Calculated properties

| formula | space group | system | theory | mean outward shift of the defect site's first shell of neighbours [Å] | largest shift of a host atom [Å] |
|---|---|---|---|---|---|
| orthorhombic InGa2AlSb4 | Pmm2 | V_Sb (q = 0) (next to 2 Al and 2 Ga), 32-atom simulation cell | PBEsol | -0.434 | 0.521 |
| C15 ZrMn2 | Fd-3m | V_Mn (q = 0), 24-atom simulation cell | PBEsol | -0.011 | 0.048 |
| monoclinic TiPt3SSe7 | Pm | V_Se (q = 0) (site 5 of 7), 24-atom simulation cell | PBE+D3(BJ) | 0.028 | 0.073 |
| tetragonal BaTiO3 | P4mm | neutral Ba vacancy, 30-atom cell | PBEsol | 0.043 | 0.096 |
| monoclinic Hg3Zn2SeTe4 | Cm | V_Zn (q = 0) (next to 4 Te), 30-atom simulation cell | PBEsol | -0.168 | 0.368 |
| monoclinic Ti4MoN5 | C2/m | V_Ti (q = 0) (site 2 of 2), 30-atom simulation cell | r²SCAN | 0.063 | 0.114 |
| zinc-blende AlP | F-43m | neutral Al-on-P antisite, 32-atom cell | PBEsol | 0.169 | 0.169 |
| tetragonal Ba2HgZnO4 | P4/mmm | V_O (q = 0) (5-fold site), +2% biaxial strain in the (001) plane of the ordered structure, 32-atom supercell | PBE | -0.101 | 0.356 |
| rhombohedral Sc2CS | R3m | V_C (q = 0), 28-atom simulation cell | PBEsol | 0.140 | 0.195 |
| NiTi | P21/m | neutral Ti vacancy, under -1.5% of biaxial strain in the (010) plane, 24-atom cell | PBE | -0.037 | 0.210 |
| orthorhombic SnGeSi4 | Imm2 | V_Si (q = 0) (next to 2 Ge and 2 Si), 30-atom simulation cell | PBE | -0.155 | 0.272 |
| trigonal palladium thiophosphate | P-3m1 | V_P (q = 0), 26-atom simulation cell | PBE+D3(BJ) | -0.461 | 1.553 |
| δ-MoN | P63mc | neutral N vacancy (site 2 of 2), 32-atom cell | PBEsol | 0.030 | 0.101 |
| LiMnAs | P4/nmm | neutral Li vacancy, 24-atom cell | PBEsol | 0.008 | 0.033 |
| HgZn7S6Se2 | Cm | neutral Zn-on-S antisite (site 5 of 6), 32-atom cell | PBE | 0.129 | 0.337 |
| Zr2CSn MAX phase | P63/mmc | neutral Sn vacancy, 32-atom cell | r²SCAN | -0.009 | 0.061 |
| monoclinic ordered Hf0.5Zr0.5O2 | P21/c | V_O (q = 0) (next to 2 Hf and 1 Zr), 36-atom simulation cell | LDA | 0.014 | 0.119 |
| tetragonal Ag3Al4 | I4/mmm | V_Al (q = 0) (next to 4 Ag and 8 Al), 35-atom simulation cell | PBEsol | -0.046 | 0.058 |
| rhombohedral ordered Ga0.5Al1.5O3 | R3 | V_Al (q = 0) (site 2 of 3), 40-atom simulation cell | PBEsol | 0.155 | 0.178 |
| CsMnI3 | P63/mmc | neutral I vacancy, 30-atom cell | PBE | 0.397 | 0.409 |
| scheelite-type calcium selenate | - | V_Ca (q = 0), 24-atom simulation cell | r²SCAN | 0.049 | 0.218 |
| monoclinic W2Mo2S3Se5 | Pm | V_Se (q = 0) (site 2 of 5), 24-atom simulation cell | PBE+D3(BJ) | -0.047 | 0.069 |
| hexagonal Th2Ni17 | P63/mmc | V_Th (q = 0) (20-fold site), 38-atom simulation cell | r²SCAN | -0.023 | 0.058 |
| orthorhombic ordered Ge0.0625Si0.9375 | Amm2 | V_Si (q = 0) (site 3 of 8), 32-atom simulation cell | r²SCAN | -0.076 | 0.207 |